Relaxed structures from a DFT study of these cases:
- bis(hexafluoroacetylacetonato)copper adsorbed on a full inhibitor layer of (dimethylamino)trimethylsilane (bound by SiMe3(NMe2) + H* → SiC3H9* + C2H7N; 0.7 per nm²) on methylated amorphous SiO2 (a model of SiOCH), with 2.8 Si-CH3 and 1.4 OH per nm²
- the reaction O-[C3H9Si]* + Cu(hfac)2 → O-Cu(hfac)* + [C3H9Si]hfac (Cu(hfac)2 = bis(hexafluoroacetylacetonato)copper) at a full inhibitor layer of (dimethylamino)trimethylsilane (bound by SiMe3(NMe2) + H* → SiC3H9* + C2H7N; 0.7 per nm²) on methylated amorphous SiO2 (a model of SiOCH), with 2.8 Si-CH3 and 1.4 OH per nm²
- the reaction O-H* + Cu(hfac)2 → O-Cu(hfac)* + Hhfac (Cu(hfac)2 = bis(hexafluoroacetylacetonato)copper) at a full inhibitor layer of (dimethylamino)trimethylsilane (bound by SiMe3(NMe2) + H* → SiC3H9* + C2H7N; 0.7 per nm²) on methylated amorphous SiO2 (a model of SiOCH), with 2.8 Si-CH3 and 1.4 OH per nm²

They can include metastable forms and reference structures, such as a clean host or a free molecule. Learned potentials proposed many of the starting structures, and made any amorphous part.

A slab (C17CuF12H30O60Si30, net moment 1 μB), relaxed in r2SCAN+rVV10 with the first 34 atoms held:
150
Lattice="12.0481 0 0 -0.1842 12.0409 0 0 0 30" pbc="T T F"
H 6.495 8.504 6
H 1.397 2.37 6.221
H 5.891 4.253 6.189
H 11.44 11.547 6.236
O 0.269 11.591 6.618
O 0.771 2.226 6.933
O 8.161 3.645 7.092
H 10.633 4.226 7.212
Si 6.606 3.958 7.436
Si 6.571 8.685 7.449
Si 0.771 0.764 7.654
O 7.192 10.182 7.744
H 2.94 4.14 7.884
Si 9.444 3.98 8.027
O 5.941 2.668 8.148
O 7.549 7.546 8.092
O 5.076 8.57 8.086
O 2.237 0.405 8.21
O 6.488 5.182 8.481
O 9.145 0.083 8.704
O 11.695 0.874 8.784
O 9.067 5.368 8.81
O 3.884 10.753 8.875
O 9.703 2.679 8.951
Si 7.654 6.183 8.968
Si 7.948 10.878 9.001
Si 3.326 0.06 9.346
Si 10.2 1.178 9.301
Si 4.285 9.267 9.312
O 8.806 9.659 9.647
O 2.968 8.441 9.835
O 6.863 11.426 10.101
O 5.329 9.28 10.562
O 2.308 11.819 10.685
Si 3.019 4.299 9.33
O 3.033 5.895 9.46
O 4.475 1.161 9.662
Si 5.369 2.512 9.67
O 4.383 3.739 9.992
O 1.799 3.614 10.152
O 7.302 6.465 10.514
Si 2.856 7.021 10.572
O 6.538 2.625 10.808
O 10.322 1.085 10.903
Si 9.193 9.483 11.217
O 1.409 6.782 11.267
O 11.726 3.25 11.543
O 10.663 10.043 11.492
O 4.132 7.034 11.587
Si 1.295 3.317 11.665
O 9.02 7.966 11.72
Si 7.087 11.471 11.716
Si 10.466 2.322 11.94
O 9.042 3.154 11.873
Si 4.976 8.398 11.917
Si 7.581 2.412 12.037
Si 7.678 7.085 11.95
Si 1.992 0.299 12.124
O 7.936 0.846 12.059
O 8.15 10.337 12.1
O 1.977 1.934 12.206
O 0.299 11.854 12.322
O 6.411 7.956 12.519
O 1.678 4.576 12.649
Si 1.15 6.125 12.732
O 5.852 11.295 12.748
Si 11.413 10.635 12.795
O 3.997 9.253 12.875
O 8.005 5.945 13.022
O 11.684 6.143 13.318
O 0.279 9.389 13.278
O 2.718 11.613 13.255
O 10.751 1.821 13.43
O 7.06 2.756 13.535
O 1.917 7.18 13.72
H 9.24 3.865 13.763
Si 3.35 10.282 13.947
O 10.392 11.261 13.893
Si 1.123 8.49 14.325
Si 5.95 11.273 14.413
Si 10.333 0.721 14.558
O 9.16 4.263 14.64
Si 8.495 5.755 14.566
H 7.047 9.137 14.694
O 8.754 1.008 14.838
H 8.256 10.414 14.769
H 3.145 1.576 14.936
Si 7.375 1.875 14.911
Si 11.298 6.489 14.9
O 9.708 6.789 14.934
O 2.271 9.487 14.873
O 6.199 0.751 14.952
O 4.503 10.754 14.954
C 7.244 10.146 15.06
H 1.46 2.077 15.205
H 6.204 5.506 15.384
O 0.045 7.867 15.359
C 2.468 2.086 15.625
H 2.806 3.122 15.712
C 7.085 6.066 15.702
H 6.836 7.129 15.67
H 11.405 4.2 15.842
O 11.223 0.914 15.851
H 0.929 5.029 15.87
C 11.9 5.155 16.015
H 7.184 10.133 16.151
C 7.23 2.8 16.49
H 6.317 3.394 16.526
H 8.085 3.441 16.678
H 7.313 5.81 16.736
H 0.712 11.465 16.693
H 2.34 10.863 16.994
H 11.747 5.463 17.052
F 9.473 8.466 17.098
H 4.79 0.62 17.286
Si 2.498 1.239 17.262
H 7.172 2.057 17.29
C 1.588 11.579 17.334
Cu 10.916 0.772 17.647
O 10.005 11.01 17.605
O 10.488 2.691 17.926
C 4.193 1.192 18.006
H 4.671 2.162 18.121
O 1.327 2.166 18.187
F 9.313 5.229 18.155
C 9.273 8.897 18.332
H 1.329 11.313 18.363
F 7.947 9.067 18.513
C 9.985 10.236 18.592
C 10.82 3.52 18.78
F 3.343 4.069 18.832
H 4.221 0.667 18.96
C 1.204 3.114 19.05
C 9.667 4.463 19.199
F 9.677 7.944 19.188
C 0.035 3.744 19.381
O 11.253 0.699 19.52
F 8.601 3.745 19.565
C 2.486 3.577 19.744
C 10.477 10.466 19.882
H 0.091 4.518 20.128
F 9.989 5.274 20.215
C 10.977 11.708 20.239
F 3.078 2.549 20.365
H 10.43 9.678 20.616
F 2.269 4.531 20.651
F 0.93 0.249 21.616
C 11.498 11.938 21.663
F 11.009 0.894 22.25
F 11.393 10.853 22.438

A slab (C9CuF6H20O58Si29, net moment 1 μB), relaxed in r2SCAN+rVV10 with the first 34 atoms held:
123
Lattice="12.0481 0 0 -0.1842 12.0409 0 0 0 30" pbc="T T F"
H 6.495 8.504 6
H 1.397 2.37 6.221
H 5.891 4.253 6.189
H 11.44 11.547 6.235
O 0.269 11.591 6.618
O 0.771 2.226 6.933
O 8.161 3.645 7.092
H 10.633 4.226 7.212
Si 6.606 3.958 7.436
Si 6.571 8.685 7.449
Si 0.771 0.764 7.654
O 7.192 10.182 7.744
H 2.94 4.14 7.884
Si 9.444 3.98 8.027
O 5.941 2.668 8.148
O 7.549 7.546 8.092
O 5.076 8.57 8.086
O 2.237 0.405 8.21
O 6.488 5.182 8.481
O 9.145 0.083 8.704
O 11.695 0.874 8.784
O 9.067 5.368 8.81
O 3.884 10.753 8.875
O 9.703 2.679 8.951
Si 7.654 6.183 8.968
Si 7.948 10.878 9.001
Si 3.326 0.06 9.346
Si 10.2 1.178 9.301
Si 4.285 9.267 9.312
O 8.806 9.659 9.647
O 2.968 8.441 9.835
O 6.863 11.426 10.101
O 5.329 9.28 10.562
O 2.308 11.819 10.685
Si 3.019 4.298 9.333
O 3.018 5.892 9.477
O 4.474 1.163 9.664
Si 5.371 2.513 9.673
O 4.388 3.744 9.991
O 1.807 3.597 10.155
O 7.296 6.465 10.513
Si 2.848 7.026 10.585
O 6.537 2.627 10.819
O 10.33 1.084 10.901
Si 9.201 9.472 11.21
O 1.408 6.792 11.295
O 11.727 3.26 11.542
O 10.688 10.001 11.458
O 4.128 7.044 11.596
Si 1.296 3.318 11.669
O 9.013 7.96 11.718
Si 7.099 11.468 11.715
Si 10.475 2.322 11.933
O 9.05 3.152 11.876
Si 7.665 7.09 11.95
Si 4.968 8.41 11.922
O 7.951 0.844 12.045
Si 7.589 2.407 12.04
Si 1.994 0.297 12.125
O 8.176 10.345 12.095
O 1.96 1.929 12.222
O 0.306 11.827 12.311
O 6.407 7.972 12.518
O 1.684 4.573 12.649
Si 1.157 6.121 12.758
Si 11.444 10.582 12.759
O 5.873 11.293 12.756
O 3.991 9.273 12.876
O 7.976 5.957 13.03
O 0.315 9.348 13.248
O 11.693 6.136 13.349
O 2.711 11.63 13.274
O 10.782 1.793 13.413
O 7.098 2.733 13.552
H 9.22 3.91 13.708
O 1.936 7.161 13.752
O 10.409 11.195 13.855
Si 3.346 10.293 13.959
Si 1.141 8.476 14.34
Si 5.965 11.262 14.422
Si 10.363 0.655 14.495
O 9.181 4.289 14.597
Si 8.494 5.773 14.566
H 7.006 9.099 14.692
H 8.249 10.342 14.732
O 8.803 0.943 14.803
Si 7.44 1.836 14.913
Si 11.281 6.501 14.923
O 9.691 6.829 14.93
O 2.268 9.498 14.881
O 6.249 0.734 14.972
O 4.506 10.771 14.954
C 7.239 10.102 15.053
H 6.232 5.445 15.447
O 0.044 7.875 15.363
C 7.104 6.032 15.738
H 6.817 7.085 15.726
O 11.252 0.789 15.816
H 11.346 4.204 15.797
F 3.779 4.509 15.853
H 0.843 5.042 15.997
C 11.808 5.156 16.055
H 7.205 10.094 16.145
Cu 0.901 0.913 16.284
O 1.874 2.5 16.46
C 7.412 2.743 16.505
H 6.586 3.446 16.572
H 8.341 3.278 16.681
H 7.375 5.775 16.762
C 3.038 2.559 16.953
O 2.053 11.84 16.954
C 3.552 4.003 17.072
H 11.563 5.399 17.092
H 7.289 1.994 17.292
C 3.361 0.2 17.359
C 3.838 1.51 17.378
F 3.72 9.937 17.633
F 2.643 4.768 17.681
H 4.826 1.709 17.76
F 4.688 4.082 17.777
F 5.352 11.36 17.778
C 4.049 11.157 18.019
F 3.87 11.238 19.355
